Simulation summary

MFM capacitor at V = 0 (film: Pca21 Hf0.5Zr0.5O2 (001), both electrodes: IrO2 (100) with O termination), 8 cation planes thick, ordered alloy, rutile IrO2 strained to fit the film, abrupt single-domain model, polarization counted from cubic fluorite, with 1/2 O added and 1/2 H added for each outermost cation at its top interface, polarized away from the top interface, planes counted from the interface that the polarization points away from / r2SCAN+rVV10 (remark: not checked against measurements) / mean cation Bader charge q_Bader in cation plane 7 2.66 e / mean cation Bader charge q_Bader in cation plane 8 2.63 e
a shorted capacitor of wurtzite Al0.67Sc0.33N (0001) between Mo(110) electrodes, 8 cation planes thick, ordered alloy with zigzag chains of the rarer cation, bcc Mo strained to fit the film, abrupt single-domain model, with Pt in place of the metal of the electrode's first plane at its top interface, polarized away from the top interface, planes counted from the interface that the polarization points away from / r2SCAN+rVV10 (remark: not checked against measurements; an electrode reconstructed) / mean cation Bader charge q_Bader in cation plane 7 2.22 e / mean cation Bader charge q_Bader in cation plane 8 2.05 e
(0001)-oriented wurtzite Ga0.67Sc0.33N between short-circuited aluminum-terminated RuAl(001) electrodes, 8 cation planes thick, ordered alloy with zigzag chains of the rarer cation, CsCl-type RuAl strained to fit the film, abrupt single-domain model, planes counted from the interface that the polarization points away from / r2SCAN+rVV10 (remark: not checked against measurements) / mean cation Bader charge q_Bader in cation plane 7 1.68 e / mean cation Bader charge q_Bader in cation plane 8 1.14 e
a shorted capacitor of polar (Pca21) HfO2 (001) between Zr-ended ZrB2(0001) electrodes, 8 cation planes thick, AlB2-type ZrB2 strained to fit the film, abrupt single-domain model, polarization counted from cubic fluorite, planes counted from the interface that the polarization points away from / r2SCAN+rVV10 (remark: not checked against measurements) / mean cation Bader charge q_Bader in cation plane 7 2.54 e / mean cation Bader charge q_Bader in cation plane 8 1.92 e
a shorted capacitor of wurtzite AlN (0001) between Ti-ended TiN(111) electrodes, 8 cation planes thick, rock-salt TiN strained to fit the film, abrupt single-domain model, with 1 N added for each outermost cation at its top interface, polarized away from the top interface, planes counted from the interface that the polarization points away from / r2SCAN+rVV10 (remark: not checked against measurements; an electrode reconstructed) / mean cation Bader charge q_Bader in cation plane 7 2.39 e / mean cation Bader charge q_Bader in cation plane 8 1.48 e
MFM capacitor at V = 0 (film: Pca21 ZrO2 (001), both electrodes: W (110)), 8 cation planes thick, bcc W strained to fit the film, abrupt single-domain model, polarization counted from cubic fluorite, with 1/2 O removed for each outermost cation at its top interface, polarized away from the top interface, planes counted from the interface that the polarization points away from / r2SCAN+rVV10 (remark: not checked against measurements) / mean cation Bader charge q_Bader in cation plane 7 2.67 e / mean cation Bader charge q_Bader in cation plane 8 2.28 e
short-circuited NiAl(110)/wurtzite ZnO(0001)/NiAl(110) capacitor, 8 cation planes thick, CsCl-type NiAl strained to fit the film, abrupt single-domain model, planes counted from the interface that the polarization points away from / r2SCAN+rVV10 (remark: not checked against measurements) / mean cation Bader charge q_Bader in cation plane 7 1.27 e / mean cation Bader charge q_Bader in cation plane 8 0.97 e
shorted MIM capacitor with a wurtzite Al0.67Sc0.33N(0001) dielectric and Al(111) electrodes, 8 cation planes thick, ordered alloy with zigzag chains of the rarer cation, fcc Al strained to fit the film, abrupt single-domain model, polarized from bottom to top, with one N vacancy in the layer of cation plane 3 from the bottom, one per 55 Å², neutral cell, planes counted from the interface that the polarization points away from / r2SCAN+rVV10 (remark: not checked against measurements; an electrode reconstructed) / mean cation Bader charge q_Bader in cation plane 7 2.23 e / mean cation Bader charge q_Bader in cation plane 8 2.04 e